Task: estimate the B3LYP-D4/C-PCM result for the first transition state in the aqueous cleavage of the Si-H bond of SiH(OH)2-H by HF2⁻ (3 further explicit waters, etchant at 1 mol/L, associative path; at this point: Si-F forms).
Answer: distance between the central Si and the leaving H 1.471 angstrom, absolute value of the imaginary frequency 92 cm⁻¹, forming Si–F bond distance 2.243 angstrom and forming bond–leaving group bond angle 79 deg